crystal  symmetry  system  experiment  theory  calculated bandgap [eV]
Sn3Se2Te(100) surface  Immm  slab thickness = 6.5 Å  -  LDA  0.0
claudetite I (diarsenic trioxide)  -  -  band gap = 4.0 eV (monoclinic)  HSE06@PBE  5.0